HSE gives a Ge vacancy near the interface of HfO2/SiO2 on Si0.75Ge0.25(001) pseudomorphically strained to Si (7.3 Å into the Si0.75Ge0.25 from interface 4, the lower (001) face of Si0.75Ge0.25 against SiO2, at a site bonded to 1 Ge + 3 Si) (remark: one site in one model; the defect moves or rebonds away from this site; not converged with the cell's size; this method missed its lab check) a thermodynamic charge transition level ε(0/-1) referenced to the Si0.75Ge0.25 valence band maximum of 0.28 eV, a depth of the (0/-1) level below the Si0.75Ge0.25 conduction band minimum of 0.63 eV, an ε(0/-1) − E_VBM, a-HfO2 of 3.76 eV, a CTL (0/-1) depth below the a-HfO2 CBM of 1.80 eV, an ε(0/-1) − E_VBM, a-SiO2 of 4.32 eV and a CTL (0/-1) depth below the a-SiO2 CBM of 3.15 eV.
rev-vdW-DF2 predicts that OH on H-covered Co(0001) (θ_H = 1 ML, fcc hollows) (coverage 1.19 per nm², intact) (remark: at best metastable, as a reacted form is lower in r2SCAN+rVV10; a bond of the surface opens) has a shortest bond from adsorbate O to surface Co of 1.99 Å.
harmonic transition-state theory on r²SCAN+rVV10//rev-vdW-DF2 gives the reaction AlH2(iPr-amd)* → AlH2* + iPr-amd* on Al/Cu-terminated θ-CuAl2(101) (iPr-amd: N,N'-diisopropylacetamidinate) (remark: the same calculation in rev-vdW-DF2 missed its lab check on barriers) a log10 of the forward rate coefficient in s⁻¹ at 200 °C of -0.4, a log10 of the forward rate coefficient in s⁻¹ at 300 °C of 1.8, a log10 of the forward rate coefficient in s⁻¹ at 400 °C of 3.4, a common logarithm of the rate constant of the back reaction in s⁻¹ per site, at 300 °C and unit coverages of 4.4 and a log10 of the fraction of gas-phase collisions with the surface that lead to reaction at 300 °C of -1.8.
CCSD(T)//ωB97X-D3(BJ) gives the gas-phase dissociative ionization e⁻ + AlMe3(py) → AlMe3 + pyridine⁺ + 2 e⁻ (py: pyridine) (remark: not checked against measurements) an Eth (thermochemical, 0 K) of 10.33 eV.
GGA-PBEsol gives the band of the bend of NH bonded to Mo and N (mixed with the rock of NH2 bonded to N; the higher in wavenumber of 2 such; one mode per cell) at the reacting site after the step O-MoCl4* + N2H4 → O-MoCl3(NHNH2)* + HCl (earlier: MoCl5 binds at O-H and loses Cl as HCl) on (101) surface of α-cristobalite SiO2 with 4.9 Q³ silanols/nm² (1.6 nm² cell) (remark: such values missed their lab check in r2SCAN+rVV10; the product may have lower forms) an ω_harm of 1425 cm^-1.
HSE06-D3(BJ)//r²SCAN+rVV10 gives the reaction In* + 3 F* + 2 Htfac(g) → In vacancy + InF(tfac)2(g) + 2 HF(g) (tfac = trifluoroacetylacetonate) at a top In atom (originally bonded to 6 F) on InF3(01-12) (1.17 nm² cell) (remark: r2SCAN+rVV10 missed its lab check on which materials etch) an energy of the overall reaction per atom removed of 3.59 eV.
r²SCAN+rVV10 gives the reaction N-AlMeCl* + N2H4 → N-AlCl(NHNH2)* + CH4 (co-reactant's ligand exchange; following N-H* + AlMe2Cl → N-AlMeCl* + CH4; the grafted Al is bonded to one N and two NH2 of the surface) on β-Si3N4(0001) with NH2 at 6.0 × 10¹⁴ cm⁻² and NH at 6.0 × 10¹⁴ cm⁻² (1.50 nm² cell) (remark: this method missed its lab check on barriers) a reaction barrier with respect to the adsorbed initial state of 1.35 eV, a saddle-point energy relative to the reactant asymptote of 0.76 eV and an activation barrier for the reverse reaction, starting from the adsorbed products of 1.67 eV.
r²SCAN predicts that titanium diffusion via vacancies in intermetallic Ni2Al3 [P-3m1, trigonal] (on Ni's site, paired with a vacancy of Ni) (remark: this method missed its lab check; an upper bound) has a Q at fixed vacancy concentration of 1.12 eV.
PBEsol on r²SCAN geometries predicts that Cd migration by the vacancy mechanism in NiAl [Pm-3m] (on Ni's site, paired with a vacancy of Ni) (remark: not checked against measurements; an upper bound; activation energies built on it missed their lab check) has a 3D migration barrier of 2.65 eV and an E_saddle,max (solute hops) − E_min (solute–vacancy pair) of 1.25 eV.
PBEsol ΔSCF on r²SCAN geometries gives an N atom (bonded to 5 Ti at 2.09 to 2.27 Å and 1 La at 2.87 Å; bonded to the added La; in the electrode's outer plane) at La on Hf's site (2.8 Å into the monoclinic HfO2(010) from the electrode's outer plane) in a stack of m-HfO2(010) with TiN(001) top and bottom electrodes and 3.7 additional O atoms per nm² (remark: atoms' shifts narrowly missed their lab check; one small model of the interface) a N 1s core-electron binding energy (CEBE) from the Fermi level, with one-line calibration to experiment of 396.89 eV, a ΔEB(N 1s) relative to the electrode-interior average without the defect of -0.48 eV, an initial-state N 1s CLS vs. the mean electrode-interior line without the defect of -0.40 eV and a ΔEB(N 1s), final-state component, with zero at the mean line inside the electrode of the defect-free stack of -0.08 eV.
RPBE predicts that a Ga dangling bond (back-bonds to two As and one O) near Al2O3 on In0.5Ga0.5As(001) with a cation-terminated surface (0.5 Å into the In0.5Ga0.5As from interface 1, the upper cation-terminated (001) face of In0.5Ga0.5As against Al2O3, total charge 0, reaction: among the atoms of Ga• + NH3, a step that breaks N-H and forms Ga-H and Al-O) (remark: one path at one site in one model; a more direct path may be much lower; not checked against measurements) has an activation barrier in the forward direction of 1.49 eV.
HSE predicts that fluorine replacing oxygen adjacent to fluorine replacing oxygen (F(O)–F(O)) in theta-Al2O3 (charge -1, spin 1/2, on the O site with 3 Al at a mean 1.83 Å and the O site with 3 Al at a mean 1.79 Å, about C1 symmetry, nucleus: Al with 5 O at 1.88 to 2.04 Å, 2.86 Å from the atom with the most spin) has an e²qQ/h of ²⁷Al of -4.74 MHz, an EFG asymmetry parameter η of 0.78, an atomic spin population (Voronoi partitioning) of 0.239 electrons, a s-projected spin magnetization within the atom's PAW sphere of 0.059 electrons, a l = 1 component of the spin population in the atom's PAW sphere of 0.048 electrons and an integrated d spin density inside the atomic PAW sphere of 0.010 electrons.
B3LYP-D4/C-PCM predicts that the first intermediate in the aqueous cleavage of the Ga-O bond of Ga(OH)2(H2O)-OSi(OH)3 (a cluster model of a silicate of Ga) by H2O2 (keeping its O-O bond) (3 further explicit waters, etchant at 1 mol/L, a path on which the metal first binds the new group; at this point: with the bond whole and a new group other than water on the metal) has a Ga–O distance to the leaving group of 1.844 Å.
PBEsol ΔSCF on r²SCAN+rVV10 geometries gives a surface O atom (bonded to Ga and In, and to Sn of the adsorbate; 0.4 Å below the adsorbate-free surface's top heavy atom) beside the adsorbed product of the step O-SnMe(NMe2)2* + H2O → O-SnMe(NMe2)(OH)* + HNMe2 (earlier: SnMe(NMe2)3 binds at O-H and loses NMe2 as HNMe2) on a-InGaZnO4 with OH coverage of 6.9 nm⁻² (coverage 0.86 per nm²) (remark: its lab check passed, but had no case like this; one small patch, and a learned potential made the glass; the surface is metastable, as it has a lower form; the product may have lower forms) an O 1s binding energy (referenced to the vacuum level of the adsorbate-free surface, calibrated to one measured line) of 535.12 eV and an EB(O 1s) − EB(substrate O 1s) of 0.47 eV.
ωB97M-V/SMD//B3LYP-D4 predicts that the aqueous cleavage of the Si-N bond of SiF3-NHSi(CH3)3 (a cluster model of SiCN) by H3PO4 (3 further explicit waters, etchant at 1 mol/L, associative path) (remark: this method missed its lab check; rough, as its top isn't a saddle; ωB97M-V's Si-N barriers are far below those from measured etch rates) has a free energy of activation ΔG_act (25 °C, max. rise from reactants or any prior minimum) of 63.5 kJ/mol and a log10 of the Eyring rate constant per bond (s⁻¹) at 25 °C and 1 M etchant of 1.7.
HSE06-D3//r²SCAN+rVV10 gives N2O on the bare GaAs(110) surface (coverage 0.74 per nm², reacted: split into N2 (unbound) and O (on Ga), 1 N-O bond opened) (remark: the same calculation in r2SCAN+rVV10 missed its lab check; other products may be lower) a reactive adsorption energy from the gas (negative if exothermic) of -2.21 eV.
harmonic transition-state theory on rev-vdW-DF2 predicts that the reaction NH3* → NH2* + H* on Ru(0001) precovered with 1.9 Me-amd per nm² (1.59 nm² cell, Me-amd: N,N'-dimethylacetamidinate) (remark: this method missed its lab check on clean surfaces' barriers; any barrier to entering the layer is left out) has a log10 of the reactive sticking probability at 300 °C, assuming no blocking by the layer of -5.1.
PBEsol on HSE06 geometries gives tungsten replacing hafnium adjacent to yttrium replacing hafnium (W(Hf)–Y(Hf)) in hafnium zirconium oxide HfZrO4 [Pc, monoclinic] (polar orthorhombic phase, Hf and Zr in alternate (001) planes, charge -1, spin 1, about C1 symmetry, nucleus: Zr with 7 O at 2.04 to 2.31 Å, 3.43 Å from the atom with the most spin) (remark: not checked against measurements) a CQ(⁹¹Zr) of -19.2 MHz.
r²SCAN+rVV10 gives the reaction Si-O + H2S → Si-SH + H-O of one molecule with one Si-O bond in H-free a-SiO_xC_y with 9 at.% C (cell composition Si42C10O64) (at one 1.67 Å bond picked as typical, with the attacked Si bonded to 3 O and 1 C, and the leaving O to 2 Si at an angle of 131° to the bond, with the molecule beside it, before it reacts) (remark: the glass is a bond-switching model) a net atomic charge on the attacked Si (Bader) of 3.09 e, a leaving O Bader charge of -1.62 e, a partial charge (Bader) on the molecule's S of 0.04 e and a Bader charge of the transferred hydrogen of 0.02 e.
LAK on r²SCAN geometries gives a Zn atom (bonded to 4 O at 1.91 to 2.08 Å) in amorphous Ga-Zn oxide (Ga:Zn = 1:2) (defect-free, quenched sample 5) (remark: such values missed their lab check; a learned potential made the glass) a nuclear quadrupole coupling constant C_Q of ⁶⁷Zn of 21.8 MHz.
r²SCAN predicts that an In atom (neighbours O at 2.06, 2.08, 2.09, 2.16 and 2.19 Å; nearest metal In at 3.13 Å; 2.45 Å from the defect) at an O vacancy (charge +2; the missing O was bonded to 3 In; nearest metals In at 2.4 Å, In at 2.6 Å, In at 2.8 Å, In at 2.8 Å and Ga at 2.9 Å) in amorphous indium gallium oxide with an atomic In:Ga ratio of 3:1 (remark: not checked against measurements; a learned potential made the glass; without the cell's charged background, about 0.2 eV higher per unit of positive charge; with the core hole its sign may differ) has an initial-state chemical shift of the In 1s binding energy from its mean in the defect-free film of 0.19 eV and an In 1s BE shift (initial state only, same atom, defective minus pristine) of 0.52 eV.
DD-r²SCAN predicts that scandium replacing silicon adjacent to a hydrogen interstitial defect (Sc(Si)–H(i)) in 4H-SiC (on the quasi-cubic site of Si, net spin 1 μB at charge -1 and 0 μB at charge -2, in a metastable form at charge -1) (remark: one charge is never the lowest (negative U); other motions may carry the capture; the carrier moves to other atoms on the way, and a lower barrier may exist; such barriers missed their lab check, and real ones can be far lower) has a Marcus hole-capture barrier, q = -2 of 0.32 eV.
r²SCAN ΔSCF on HSE06 geometries gives a Zr atom (bonded to 1 H at 2.00 Å and 6 O at 2.05 to 2.21 Å; bonded to the added H; 1.6 Å into the orthorhombic Hf0.5Zr0.5O2 from the interface) at an O vacancy with added H (charge +1; 0.8 Å into the orthorhombic Hf0.5Zr0.5O2 from the interface) in a stack of orthorhombic Hf0.5Zr0.5O2(100)/amorphous SiO2 stack (remark: atoms' shifts narrowly missed their lab check; one small model of the interface; the alloy is an ordered stand-in) a Zr 3d core-level shift vs. the average line in pristine orthorhombic Hf0.5Zr0.5O2 of 0.21 eV.
DLPNO-CCSD(T)/CBS//B3LYP-D4 plus ωB97M-V/SMD solvation predicts that HF2⁻-induced splitting of the B–O bond in the borosilicate glass model B(OH)2-OSi(OH)3 under aqueous conditions (1 further explicit water, etchant at 1 mol/L, associative path) (remark: this method missed its lab check; the change with temperature is unreliable; with so few waters the barrier may be far off) has a log10 of the Eyring rate constant per bond (s⁻¹) at 80 °C and 1 M etchant of 4.0.
binary-encounter-Bethe (BEB) theory on G0W0 levels//ωB97X-D3(BJ) predicts that gaseous SiHClBrI (name: bromochloroiodosilane) (remark: not checked against measurements) has a Maxwellian electron-impact ionization rate coefficient at Te = 2 eV of 4.9e-16 m³/s, a Maxwellian electron-impact ionization rate coefficient at Te = 3 eV of 4.2e-15 m³/s, a Maxwellian electron-impact ionization rate coefficient at Te = 5 eV of 2.7e-14 m³/s and a Maxwellian electron-impact ionization rate coefficient at Te = 10 eV of 1.3e-13 m³/s.
harmonic transition-state theory on r²SCAN+rVV10//rev-vdW-DF2 predicts that cleavage of Si3H8* into SiH3SiH2SiH2* + H* on a tetragonal MoSi2(112) slab terminated by Si and pre-covered by 2.4 (CH3)3CN per nm² (1.65 nm² cell) (remark: the same calculation in rev-vdW-DF2 missed its lab check on clean surfaces' barriers) has a log10 of the forward rate coefficient in s⁻¹ at 200 °C of 2.2, a log10 of the forward rate coefficient in s⁻¹ at 300 °C of 3.7, a log10 of the forward rate coefficient in s⁻¹ at 400 °C of 4.8, a common logarithm of the rate constant of the back reaction in s⁻¹ per site, at 300 °C and unit coverages of -3.2 and a log10 of the reactive sticking probability at 300 °C, assuming no blocking by the layer of -9.8.
RPBE + harmonic transition-state theory on rescaled r²SCAN geometries and vibrations gives interstitial sulfur (S(i)) diffusion in molybdenum silicide Mo3Si [Pm-3n, cubic] (under 1 bar each of H2S and H2, as if the solution stayed dilute and no compound formed) (remark: not checked against measurements) a log₁₀ of the permeability Φ (atoms m⁻¹ s⁻¹) at 100 °C of -61.7, a log₁₀ of the permeability Φ (atoms m⁻¹ s⁻¹) at 400 °C of -25.2 and a log₁₀ of the permeability Φ (atoms m⁻¹ s⁻¹) at 800 °C of -8.1.
r²SCAN predicts that F migration by the interstitial mechanism in V [Im-3m] (at the highest saddle for diffusion in three dimensions, F next to 4 V) (remark: run without spin, though r2SCAN would give the crystal moments; rough, from a coarse k-mesh) has an Ω_rel of 11.1 Å3.
TASK predicts that near-interface O vacancy in SiO2/Si(001) (3.1 Å into the amorphous SiO2 from interface 2, at a site bonded to 2 Si) (remark: one site in one model; the carrier is trapped on other atoms nearby; its rebonding leaves an atom further out short of a bond; the defect moves or rebonds away from this site; the same calculation in HSE06 missed its lab check) has a defect effective U parameter centered on charge state 0 of 4.18 eV.
PBE0-D3(BJ)/SMD//B3LYP-D4 with no outer waters gives the aqueous conversion of [Ru(NH3)6(H2O)]⁴⁺ (capped trigonal prismatic, singlet) to [Ru(NH3)6]⁴⁺ (octahedral, triplet) (balanced by liquid water) (remark: not checked against measurements) a standard free energy change ΔG° at 25 °C of -5.3 kJ/mol.
DD-PBE0 on HSE06 geometries predicts that O on P's site next to O on P's site in zinc-blende InP [F-43m] (charge +1, spin 1/2, about Cs symmetry, nucleus: P with 4 In at 2.55 to 2.62 Å, 2.62 Å from the atom with the most spin, mean of 2 alike) (remark: this charge is never the stable one) has an atomic spin population (Voronoi partitioning) of 0.108 electrons.
r²SCAN+rVV10 gives the reaction In-O + H2 → In-H + H-O of one molecule with one In-O bond in In2O3 glass (at one 2.23 Å bond picked as typical, with the attacked In bonded to 6 O, and the leaving O to 4 In at angles of 101°, 103° and 114° to the bond) (remark: this method missed its lab check on reaction energies; a learned potential made the glass; other bonds change too; the search is unsure in glasses with a metal; reducing the cations instead may be far more favourable) a ΔE_rxn (vs. free molecule + empty glass, negative = favourable) of 1.02 eV.